| formula | space group | case | method | remark | result |
|---|---|---|---|---|---|
| tetragonal ZrSiO₄ | #141 | Al substituting for Si neighboring Al substituting for Si, charge -1, spin 1/2, about Cs symmetry, nucleus: Zr with 8 O at 2.11 to 2.34 Å, 2.34 Å from the atom with the most spin | r2SCAN on HSE06 geometries | this charge is never the stable one; the isotropic part lacks core polarization; in a test radical the isotropic part was over 25% off the all-electron value | ⁹¹Zr dipolar hyperfine term T (A∥ = a_iso + 2T) 0.39 MHz |
| Be:Hf₀.₅Zr₀.₅O₂ in the antipolar Pbca phase, 3.12 cation% Be, with compensating V_O on 1.56% of O sites | - | epitaxially strained to the (001) plane of the polar phase at +2% biaxial strain, in its own lowest-energy orientation, single Zr₁₆Hf₁₅BeO₆₃ SQS | r2SCAN+rVV10 | - | average AIM (Bader) charge of Be 1.75 e; average AIM (Bader) charge of Hf 2.73 e; average AIM (Bader) charge of Zr 2.69 e; average AIM (Bader) charge of O -1.36 e |
| gaseous W(NH2) | - | name: amidotungsten | binary-encounter-Bethe (BEB) theory on G0W0 levels//ωB97X-D3(BJ) | not checked against measurements; a ground state's spin is unsure | total electron ionization cross section at 8 eV 0.597 Å²; total electron ionization cross section at 10 eV 2.05 Å²; total electron ionization cross section at 12 eV 3.38 Å²; total electron ionization cross section at 15 eV 5.08 Å²; total electron ionization cross section at 20 eV 7.22 Å²; total electron ionization cross section at 30 eV 9.50 Å² |
| monoclinic HfO₂ | #14 | Y substituting for Hf neighboring Cu at an interstitial site, charge -1, spin 1/2, about C1 symmetry, nucleus: Cu with 3 O at 1.94 to 2.19 Å and 4 Hf at 2.57 to 2.75 Å, part of the defect and with the most spin | PBEsol on HSE06 geometries | this charge is never the stable one | spin-up minus spin-down electron count in the atom's Voronoi cell 0.256 electrons |
| reaction Ru(cymene)(chd)* → Ru(cyclo[CH2CHCHCHCHCH])(cymene)* + H* on Ru(0001) precovered with 5.7 CO per nm² | - | 1.59 nm² cell, chd: 1,3-cyclohexadiene, cymene: p-cymene | rev-vdW-DF2 | this method missed its lab check on clean surfaces' barriers | forward barrier Ea,fwd, referenced to the adsorbed reactant 0.64 eV; change in apparent activation energy relative to the clean surface, both measured from the gas phase -0.39 eV |
| La:ZrO₂ in the antipolar Pbca phase, 6.25 cation% La, with compensating V_O on 1.56% of O sites | - | epitaxially strained to the (001) plane of the polar phase at -1% biaxial strain, in its own lowest-energy orientation, single Zr₃₀La₂O₆₃ SQS | r²SCAN | not checked against measurements | calculated VBM–CBM gap (counting any defect levels) 4.00 eV |
| dangling bond on twofold Si-coordinated N with Cl added near the Si₄O₅N₂/Si(001) interface | - | depth in a-Si₄O₅N₂ = 4.5 Å, relative to interface 2 | r²SCAN | one site in one model; the site was built around H, so may be tight; a lower structure may be missing; not checked against measurements | ΔE_pass (molecular Cl₂ reference, EF at Si midgap, negative if exothermic) -0.16 eV; energy change on passivation by HCl, giving off 1/2 H₂, with the Fermi level at the centre of the silicon band gap (negative if energy is released) 0.81 eV |
| orthorhombic Al₂Ti | #65 | O at an interstitial site neighboring a Ti vacancy defect, in the setting with a < b | r2SCAN + defect scattering theory | not checked against measurements | orientationally averaged specific residual resistivity (dilute limit) 57.1 μΩ cm per at.%; Δρ0,a/c in the dilute limit 41.8 μΩ cm per at.%; specific residual resistivity along the b axis (dilute limit) 57.8 μΩ cm per at.%; Δρ0,c per at.% in the dilute limit 71.7 μΩ cm per at.% |